Simulation summary

formula, case, functional, remark, result
a-InGaZnO4 obtained at a quenching rate of 270 K ps⁻¹, "O atom (bonded to 1 In, 1 Ga and 2 Zn; 2.95 Å from the defect) at interstitial H (charge -1; as a hydroxyl; nearest metals Zn at 2.4 Å, Zn at 2.4 Å, In at 2.5 Å, Ga at 2.6 Å and In at 2.6 Å)", DFT-r2SCAN, "such values missed their lab check; a learned potential made the glass; metals trap two of the electrons, and in HSE06 such forms are almost never as stable as charge +1", quadrupole coupling C_Q of ¹⁷O -2.38 MHz; field-gradient asymmetry η 0.89
a-In–Ga–Zn–O with cation ratio In:Ga:Zn = 3:1:2, "O atom (bonded to 1 In, 1 Ga and 1 Zn; 2.86 Å from the defect) at an O vacancy holding one H (charge +1; as H on metal; the missing O was bonded to 1 In, 1 Ga and 2 Zn; nearest metals Zn at 2.0 Å, Zn at 2.0 Å, In at 2.5 Å, Ga at 2.9 Å and Ga at 3.2 Å)", DFT-r2SCAN, such values missed their lab check; a learned potential made the glass, quadrupole coupling C_Q of ¹⁷O 5.28 MHz; field-gradient asymmetry η 0.57
a-In–Ga–Zn–O with cation ratio In:Ga:Zn = 4:1:1, "O atom (bonded to 3 In; 3.46 Å from the defect) at an O vacancy holding two H (charge 0; as two H on metals; the missing O was bonded to 4 In; nearest metals In at 2.2 Å, In at 2.2 Å, In at 2.2 Å, In at 2.3 Å and In at 3.7 Å)", HSE06 on r²SCAN geometries, such values missed their lab check; a learned potential made the glass; includes a lasting rearrangement of the glass, quadrupole coupling C_Q of ¹⁷O 4.99 MHz